DFT results

With r2SCAN+rVV10, we obtain for a shorted capacitor of polar (Pca21) Hf0.5Zr0.5O2 (111) between Ru(0001) electrodes (6 cation planes thick, ordered alloy, hcp Ru strained to fit the film, abrupt single-domain model, polarization counted from cubic fluorite, with Sr in place of all the outermost cations and 1 O removed for each outermost cation at its top interface, polarized away from the top interface, polarity named as it started, at the interface that the polarization points toward) (remark: not checked against measurements; the film didn't stay uniform, so its phase and any polarization are only the starting ones) an areal density of Hf(film)–Ru(electrode) contacts of 13.3 per nm², a shortest Hf(film)–Ru(electrode) distance of 3.02 angstrom and an avg. contact length, film Hf to electrode Ru of 3.33 angstrom.